Calculated properties

According to MACE-MPA-0 (machine-learned potential), ZrTi3V2C6 (C2/m) (remark: without LO-TO splitting) has a top optical phonon of 712 cm⁻¹.
According to GGA-PBEsol, hexagonal La3PdSn3Ge2 (lanthanum palladium tin germanide) (No. 189) (remark: without LO-TO splitting) has a top optical phonon of 170 cm⁻¹.
According to PET-OMAD-S (machine-learned potential), Pt5PdGe2Si (Amm2) (remark: without LO-TO splitting) has a top optical phonon of 350 cm⁻¹.
At the GGA-PBEsol level, hexagonal Ba-Mg-Cu compound BaMgCu2 (No. 194) (remark: without LO-TO splitting) shows a top optical phonon of 289 cm⁻¹.
At the MACE-MPA-0 (machine-learned potential) level, W2RuIr4Cu (P3m1) (remark: without LO-TO splitting) shows a top optical phonon of 208 cm⁻¹.
At the PET-MAD-S 1.6 (machine-learned potential) level, orthorhombic Zr-Pt-Pd compound ZrPtPd2 (No. 63) (remark: without LO-TO splitting) shows a top optical phonon of 185 cm⁻¹.
According to SevenNet-0 (machine-learned potential), NaCaCoH6 (F-43m) (remark: without LO-TO splitting) has a top optical phonon of 1690 cm⁻¹.
At the GGA-PBEsol level, trigonal SrMnTeO6 (No. 149) (remark: without LO-TO splitting) shows a top optical phonon of 672 cm⁻¹.
At the GGA-PBEsol level, hexagonal HfCo6Si6 (hafnium cobalt silicide) (No. 191) (remark: without LO-TO splitting) shows a top optical phonon of 514 cm⁻¹.
At the GGA-PBEsol level, tetragonal Ti-Fe compound Ti2Fe (No. 139) (remark: without LO-TO splitting) shows a top optical phonon of 344 cm⁻¹.
At the PET-MAD-S 1.6 (machine-learned potential) level, Ca2Pt2Sn (Immm) (remark: without LO-TO splitting) shows a top optical phonon of 204 cm⁻¹.
At the GGA-PBEsol level, orthorhombic La-Rh-Ga compound La2Rh2Ga (No. 64) (remark: without LO-TO splitting) shows a top optical phonon of 243 cm⁻¹.
At the GGA-PBEsol level, orthorhombic Ca-Ga-Al compound CaGaAl2 (No. 62) (remark: without LO-TO splitting) shows a top optical phonon of 365 cm⁻¹.
At the SevenNet-l3i5 (machine-learned potential) level, tetragonal Y-Sc-Ir compound YSc4Ir5 (No. 123) (remark: without LO-TO splitting) shows a top optical phonon of 308 cm⁻¹.
According to PET-OMat-S (machine-learned potential), Cu2HgSiSeTe3 (Cm) (remark: without LO-TO splitting) has a top optical phonon of 352 cm⁻¹.
According to MACE-MPA-0 (machine-learned potential), rhombohedral Sr2FeAuO6 (strontium iron gold oxide) (No. 148) (remark: not the ground state; without LO-TO splitting) has a top optical phonon of 551 cm⁻¹.